4H-SiC, Ca replacing C (CaC), on the 2b site with 4 Si neighbours at a mean 1.88 Å | DD-RSH-CAM | r_min(Ca–C), charge state q = -2 2.49 Å | calcium displacement from the lattice site in the -2 charge state 0.85 Å